Calculated properties

[DFT-PBEsol] 2-manganese tetraphosphide (P-1) (remark: without LO-TO splitting): highest-frequency Γ mode without LO–TO splitting = 543 cm^-1
[evGW0@r²SCAN] BaCdS2 (R-3m): computed lowest direct band-gap energy E_dir = 4.602 eV
[r²SCAN+D3(BJ)] triclinic KGe2H3O5 (P1) (remark: doubtful: it includes the strain energy of another functional's geometry): E_f = -1.26 eV per atom
[DFT-PBEsol] Pt3Si2 (R-3m): bulk modulus B = 193 GPa
[SOGGA] monoclinic Al6GaSb3As4 (C2/m): DOS within ~0.4 eV of EF = 0.353 states/eV per atom
[DFT-r2SCAN] rhombohedral GaTi2N (R-3m): E_f = -1.28 eV per atom
[HSE12s] tetragonal SnSrC (P4/nmm): computed band-gap energy = 0.00 eV
[MS-B86bl] tetragonal Ni2ZrP2 (I4/mmm), under biaxial strain of -0.5% in the (100) plane: DOS within ~0.2 eV of EF = 0.316 states/eV per atom, E_strained − E_unstrained = 0.720 meV per atom, mean biaxial stress (tension positive) = -1.838 GPa
[SevenNet-0 (machine-learned potential)] cubic Nb3TiC4 (Pm-3m), fixed Nb3CrC4 cell: lowest optical-branch frequency at the BZ center (negative for an imaginary mode) = 118.6 cm^-1
[DFT-r2SCAN] Rb5K3S4 (Pm): cell volume per atom = 33.5 A^3/atom
[rSCAN] cubic Ag3TeO4F (P-43m): cell volume per atom = 15.6 A^3/atom
[DFT-r2SCAN] orthorhombic In2BaS2Se2 (Cccm): average electron effective mass = 0.28 m_e
[DFT-PBEsol] rhombohedral CuYSeTe (R-3m): average electron effective mass = 0.82 m_e
[DFT-PBEsol] orthorhombic ordered Sc0.5In0.5N (Pmma): average electron effective mass = 0.24 m_e
[DFT-PBEsol] tetragonal Sr2Ba2As2O (I4/mmm): density ρ = 5.073 g/cm³, mean nearest-neighbor separation = 2.820 Å, lattice parameter along the a axis = 4.876 Å, cell length c = 16.96 Å, average distance from the Sr site to its 2 nearest neighbors = 2.438 Å
[DFT-HSE06] cubic Zn2AuZr (Fm-3m) (remark: without LO-TO splitting): highest-frequency Γ mode without LO–TO splitting = 214 cm^-1